Formula	System	Method	Remark	Log10 of the defect's diffusivity in cm²/s (charge +1, at 100 °C)	Log10 of the defect's diffusivity in cm²/s (charge +1, at 200 °C)	Log10 of the defect's diffusivity in cm²/s (charge +1, at 300 °C)	Log10 of the defect's diffusivity in cm²/s (charge +1, at 400 °C)
H interstitial defect in amorphous InGaZnO₄	168-atom sample no. 4	DD-PBE0 + transition-state theory with r2SCAN prefactors	a learned potential made the glass; the activation energy is too high, to judge by measurements	-19.4	-15.5	-12.9	-11.0